First-principles data

Crystal, Symmetry, Case, Theory, Remark, Result
ordered AlP0.5Sb0.5, R3m, biaxially strained by -1.2% in the (0001) plane, PBEsol on HSE06 bands + SOC, doubtful, "electron mobility at 300 K (normal to the strained plane) 390.3 cm²/(V s); hole mobility at 300 K (mean over directions) 673.7 cm²/(V s); hole mobility at 300 K (in the strained plane, on average) 947.6 cm²/(V s); hole mobility at 300 K (normal to the strained plane) 125.9 cm²/(V s)"
wurtzite Si0.5Ge0.5, P63mc, biaxially strained by +1.2% in the (0001) plane, PBEsol on HSE06 bands + SOC, -, electron mobility at 300 K (normal to the strained plane) 365.2 cm²/(V s)
ScInN2, P4/nmm, +1.5% biaxial strain in the (001) plane, PBEsol on HSE06 bands + SOC, -, "electron mobility at 300 K (normal to the strained plane) 0.001 cm²/(V s); hole mobility at 300 K (mean over directions) 91.17 cm²/(V s); hole mobility at 300 K (in the strained plane, on average) 77.03 cm²/(V s); hole mobility at 300 K (normal to the strained plane) 119.5 cm²/(V s)"
AlBN2, Pm, biaxially strained by -1.5% in the (100) plane, PBEsol on HSE06 bands + SOC, doubtful, electron mobility at 300 K (normal to the strained plane) 95.25 cm²/(V s)